C2 Se1 Sn1 Zr4 (P$\bar{6}$m2, hexagonal), -2.25% (0001) biaxial strain by mBEEF -> calculated band gap E$_g$ 0.00 eV
Tl3SO3F3 (R3) by DFT (PBEsol) -> strong-absorption edge at α = 10 × 10⁴ cm⁻¹ 1.969 eV, spectral reflectance at 589 nm 16.26 %, n(589 nm) 2.086, extinction coefficient at 589 nm 0.664, n(193 nm) 1.968, extinction coefficient at 193 nm 0.941
Ni4 Pt3 Si1 (P4/mmm, tetragonal), at 9 GPa by GAM -> magnetic moment 0.29 μB per atom
La2 Ni4 Tl3 Zn1 (P$\bar{4}$m2, tetragonal) by SCAN -> DOS within ~0.2 eV of E$_F$ 0.820 states/eV per atom
Ba1 Co1 O8 Se2 (R$\bar{3}$, rhombohedral), 120° spin spiral by DFT (PBEsol) -> magnetic moment 0.00 μB per atom
Al6 Eu2 Mg1 Zn1 (C222, orthorhombic), +1.5% (100) biaxial strain by HISS (remark: doubtful) -> DOS within ~0.2 eV of E$_F$ 0.198 states/eV per atom
YFe2GeP (I4mm), +1.2% uniaxial strain along [110] by DFT (PBEsol) -> DOS within ~0.2 eV of E$_F$ 0.565 states/eV per atom, energy relative to the unstrained structure 1.615 meV/atom, tension-positive uniaxial stress 3.157 GPa
As1 Cr1 O1 Si1 (Pmma, orthorhombic) by HSE06 hybrid DFT -> calculated band gap E$_g$ 0.00 eV
Bi1 Cl6 Cs2 Cu1 (I4/mmm, tetragonal), at the lattice parameters of Cs$_2$CuAuCl$_6$ by MACE-MPA-0 (machine-learned potential) -> second-order elastic constant C$_{11}$ 53.19 GPa, second-order elastic constant C$_{12}$ 27.44 GPa, second-order elastic constant C$_{13}$ 14.61 GPa, second-order elastic constant C$_{33}$ 20.10 GPa, second-order elastic constant C$_{44}$ 9.30 GPa
Mo6 W1 (C2/m, monoclinic) by PET-OMat-S (machine-learned potential) -> average volume per atom 15.8 Å^3/atom
O4 Si1 Sn1 (P312, trigonal), ordered, space group P312, 12% unlike pairs by HSE06 hybrid DFT -> average volume per atom 19.4 Å^3/atom
Ce1 Pt1 (Pm$\bar{3}$m, cubic) by WC -> DOS within ~0.2 eV of E$_F$ 3.103 states/eV per atom, average electron speed at the Fermi level 1.869 10⁵ m/s, maximum local spin moment 0.016 Bohr magnetons